Calculated properties

r2SCAN+rVV10 predicts that AsLa$_3$Sn (Pnma, no. 62) has a computed band-gap energy of 0.00 eV.